Fe7Rh [R-3m] by DFT-PBEsol → density of states within about 0.4 eV of the Fermi level 0.924 states/eV per atom, spin polarisation near the Fermi level 12.95 %, largest spin moment on one atom 2.480 μB